2H-WSe2 (space group P63/mmc), interstitial O, in the growth that favours it most by r2SCAN+rVV10 with HSE06 band edges (remark: further charges may be stable) → energy of defect formation with the Fermi level at the gap centre 2.18 eV
palmierite-type Ba3Nb2O8(01-15) surface (space group R-3m), outermost layer O, subsurface 2 O by r2SCAN → surface energy 0.60 J m⁻²
Mg2ZnS3 (space group Cc), F on S's site, site 4a at 0.38 0.24 0.62 by HSE06 (remark: further charges may be stable) → ε(−/+) − Ev 3.31 eV, Ec − ε(−/+) 0.79 eV
In4As3P (space group P-43m), C on P's site, in the growth that favours it most by r2SCAN+rVV10 with HSE06 band edges → defect formation energy of the 0 charge state for EF at the valence band edge 2.89 eV, defect formation energy of the -1 charge state for EF at the valence band edge 2.92 eV
SnSb2Te4 (space group R-3m), (0001) surface, ending in Te over Sb, from the bulk band edges by HSE06 → VBM depth below vacuum 4.67 eV
scheelite-type CaZnF4, antisite Zn on the Ca sublattice (Zn_Ca), in the growth environment that most promotes this defect by r2SCAN with HSE06 band edges (remark: further charges may be stable) → defect formation energy of the +1 charge state for EF at the valence band edge -1.22 eV, defect formation energy of the 0 charge state for EF at the valence band edge 0.67 eV
ZrMo2O8 (space group C2/m), Nb substituting for Zr (Nb_Zr) by HSE06 → PL band width W(300 K) for hole capture by the 0 state 0.58 eV
CuGaSeS (space group I212121), (110) surface, ending in CuGaSe2 over CuGaS2, from the bulk band edges by r2SCAN → conduction band minimum below the vacuum level 4.26 eV
CdZn4Se4S(010) surface (space group Imm2), outermost layer Se, subsurface Zn and CdS, from the bulk band edges by HSE06 → conduction band minimum below the vacuum level 4.08 eV
ErCo2Si2 (space group I4/mmm), neutral Er monovacancy (V_Er), μ_Er at the Er-rich limit by r2SCAN → E_form 4.75 eV
Ca4Ta2O9 (space group P-3c1), neutral Ta monovacancy (V_Ta), μ_Ta at the Ta-rich limit by r2SCAN → E_form 16.13 eV
Al2TeSe2 (space group I41md), small hole polaron by r2SCAN+rVV10 → self-trapping energy EST 0.09 eV, Et − Ev 0.33 eV, distortion energy E_dist 0.24 eV
cubic Y2O3, Al–Al complex (Al_Y–Al_Y) by PBE0 (remark: the host may rearrange around Al_Y–Al_Y(+2)) → ε(+/2+) − Ev 1.16 eV
BaMg5Bi4 (space group P-3m1), Ba monovacancy (V_Ba), in the growth environment that most promotes this defect by r2SCAN+rVV10 with HSE06 band edges → energy of defect formation with the Fermi level at the gap centre 0.66 eV
tetragonal Sr2MgWO6, F substituting for O (F_O), 8h site at (0.22, 0.29, 0) by HSE06 (remark: further charges may be stable) → ε(0/+) − Ev 3.96 eV, Ec − ε(0/+) 0.50 eV
monoclinic ZrO2, Mg–vacancy complex (Mg_Zr–V_O) by r2SCAN → metastable ε(0/+) − Ev 0.13 eV
Bi3NbO7 (space group P-1), Bi monovacancy (V_Bi), Wyckoff 2i, x = 0.27, y = 0.54, z = 0.87, growth conditions giving the defect its lowest formation energy by r2SCAN with HSE06 band edges (remark: By its imaginary polar vibration the perfect crystal would distort at 0 K, and these numbers are for the undistorted form) → energy of defect formation with the Fermi level at the gap centre 0.38 eV
NiRuF6(01-12) surface (space group R-3), outermost layer half a layer of F, subsurface 2 F, NiRu, 2 F, 2 F and 2 F, from the bulk band edges by r2SCAN+U → VBM depth below vacuum 7.46 eV
PaHICl (space group R3m) by r2SCAN+rVV10 → energy of exfoliation 15.2 meV/Å², E_exf 50 meV/atom, vacuum level shift ΔE_vac across the layer 0.24 eV, single-layer total magnetization 2 μB per formula unit
MnTe2(110) surface (space group Pnnm), outermost layer Te, subsurface Te and 2 Mn by r2SCAN → outward shift δz of outer Te atoms with respect to mid-slab -0.22 Å
rutile GeO2, Al–vacancy complex (Al_Ge–V_O) by PBE0 → complex binding energy (positive means attraction) for (Al_Ge–V_O)^{•} formed from Al_Ge′ + V_O^{••} 0.87 eV, complex binding energy (positive means attraction) for (Al_Ge–V_O)′ formed from Al_Ge′ + V_O^{×} 0.24 eV
Co2Pt3 (space group I4/mmm), (101) surface, ending in Co over Pt by r2SCAN → workfunction 4.74 eV
SrTiO3 (space group P4mm), Ti vacancy by r2SCAN with HSE06 band edges (remark: further charges may be stable; By its imaginary polar vibration the perfect crystal would distort at 0 K, and these numbers are for the undistorted form) → N_unpaired (q = +2) 0.00, N_unpaired (q = +1) 1, N_unpaired (q = -4) 0.00
AgCuAl2O4 (space group P-6m2), interchange of one Ag atom and one Cu atom, charge: 0 by r2SCAN → ΔE for site exchange of a nearby atom pair 0.32 eV
Lu2SiO5 (space group P21/c), N on O's site, site 4e at 0.29 0.06 0.3 by r2SCAN with HSE06 band edges → ε(0/+) − Ev 1.32 eV, Ec − ε(0/+) 5.02 eV, ε(−/0) − Ev 2.29 eV, Ec − ε(−/0) 4.06 eV
Ba3Ho4O9(0001) surface (space group R32), outermost layer Ho, subsurface 3 O, from the bulk band edges by HSE06 (remark: 4f levels left out) → conduction band minimum below the vacuum level -2.02 eV
LaAgOTe (space group P4/nmm), N substituting for O (N_O) by HSE06 → ε(−/0) − Ev 0.03 eV, Ec − ε(−/0) 2.37 eV
monoclinic MgWO4, F substituting for O (F_O), 4g (0.28, 0.39, 0.06) by HSE06 (remark: further charges may be stable) → ε(0/+) − Ev 3.94 eV, Ec − ε(0/+) 0.90 eV
BaWTeO5F2 (space group P21/c), S substituting for F (S_F), on the 4e position, fractional coordinates 0.0, 0.67, 0.97 by HSE06 (remark: further charges may be stable) → ε(+/3+) − Ev 1.44 eV, Ec − ε(+/3+) 3.09 eV, ε(−/+) − Ev 2.29 eV, Ec − ε(−/+) 2.25 eV
CuAlSnSe4 (space group I-4), Cu monovacancy (V_Cu), in the growth environment that most promotes this defect by r2SCAN+rVV10 with HSE06 band edges → energy of defect formation with the Fermi level at the gap centre 0.24 eV
tetragonal Ru2Ge3(102) surface, outermost layer half a layer of Ge, subsurface Ge and Ge by r2SCAN → average surface formation energy 1.57 J m⁻², mean direction-averaged surface stress (tensile positive) 1.1 N/m
Y4IrIn (space group F-43m), neutral Ir vacancy, Ir-rich by r2SCAN → formation energy of the unrelaxed defect 3.00 eV